Simulation summary

calcite calcium carbonate [R-3c]
functional: r2SCAN
C66: 47.5 GPa
experiment: C66 43.7 GPa (calcite, single crystal)